rs-Al0.67Sc0.33N with 4.17 cation% Zn and 4.17 cation% Si, fully relaxed, single Al28Sc16Si2Zn2N48 SQS by r2SCAN+rVV10 => average Bader charge per Al atom 2.52 e, average Bader charge per Sc atom 1.89 e, average Bader charge per Zn atom 1.15 e, average Bader charge per Si atom 3.07 e, average Bader charge per N atom -2.28 e